First-principles data

In experiments on Li (Im-3m), the longitudinal speed of sound is 6 km/s. In experiments on Li (bcc, Im-3m), the Young's modulus is 11.47 GPa (83 K). In experiments on Li (phase not stated), the shear modulus is 4.2 GPa (83 K, low reliability). At the GGA-PBEsol level, hexagonal close-packed lithium metal shows a density of states within about 0.4 eV of the Fermi level of 0.469 states/eV per atom, a shear modulus (Hill average) of 4.49 GPa, a Young's modulus (Hill average) of 12.14 GPa, an energy relative to the bcc structure of -5.30 meV/atom and a longitudinal speed of sound in a polycrystal of 5.866 km/s.
According to LDA, tetragonal N1 O2 Sb1 Sr1 (space group #140) (remark: doubtful) has a density of states within about 0.4 eV of the Fermi level of 0.149 states/eV per atom.
According to GGA-PBE, trigonal Hf1 Ti2 W8 Zr1 (space group #156) ((0001) in-plane biaxial strain of +2.4%) has a density of states within about 0.4 eV of the Fermi level of 0.591 states/eV per atom, an energy relative to the unstrained cell of 22.64 meV/atom and a mean in-plane stress, positive in tension of 8.096 GPa.
At the r²SCAN level, MgCd2CoO4 (space group Cm) shows a density of states within about 0.4 eV of the Fermi level of 0.269 states/eV per atom and a largest spin moment on one atom of 2.394 μB.